Task: estimate the r2SCAN result for CoAuSn (space group I4/mmm) (at 6 GPa).
Answer: electronic DOS in a window of about ±0.2 eV centered on the Fermi energy 0.669 states/eV per atom

Task: estimate the PBEsol result for Cr₂HfN₅Ti₂ (space group R3m, rhombohedral).
Answer: electronic DOS in a window of about ±0.2 eV centered on the Fermi energy 0.437 states/eV per atom, spin polarization around the Fermi energy 12.41 % and largest atomic spin magnetic moment 2.165 μB

Task: estimate the PBEsol result for Ga₃PdY₄ (space group Imm2, orthorhombic).
Answer: electronic DOS in a window of about ±0.2 eV centered on the Fermi energy 0.811 states/eV per atom

Q: What does HSE06 give for Cu₃NiTi₂ (space group Cmmm, orthorhombic) (lattice parameters set to Ti₂Cu₃Al values)?
A: The electronic DOS in a window of about ±0.2 eV centered on the Fermi energy is 0.455 states/eV per atom, the spin polarization around the Fermi energy is 1.27 % and the largest atomic spin magnetic moment is 1.042 μB.

Task: estimate the LDA result for MoNiRuW (space group Pmm2, orthorhombic) (ε_[010] = -0.8%, uniaxial).
Answer: electronic DOS in a window of about ±0.2 eV centered on the Fermi energy 0.962 states/eV per atom and avg. Fermi velocity v_F 3.395 10⁵ m/s

Q: What does r2SCAN+D3(BJ) give for AsSb₂Te₂ (space group C2/m, monoclinic)?
A: The electronic DOS in a window of about ±0.2 eV centered on the Fermi energy is 0.146 states/eV per atom.

Task: estimate the PBEsol result for AsHfNi₅ (space group P4/mmm, tetragonal) (lattice parameters set to TiNi₅As values).
Answer: electronic DOS in a window of about ±0.2 eV centered on the Fermi energy 0.440 states/eV per atom

Q: What does PBEsol give for GaMoRh₆ (space group P4/mmm, tetragonal)?
A: The electronic DOS in a window of about ±0.2 eV centered on the Fermi energy is 0.679 states/eV per atom, the G_H is 141.4 GPa, the Young's modulus (Voigt–Reuss–Hill average) is 361.8 GPa, the single-crystal elastic constant C11 is 493.0 GPa, the single-crystal elastic constant C12 is 115.8 GPa and the single-crystal elastic constant C13 is 205.1 GPa.